At the WC level, the (0001) surface of hexagonal Gd2O3 (space group P-3m1) (6.0 Å film) shows a maximum site-projected spin moment of 6.887 Bohr magnetons.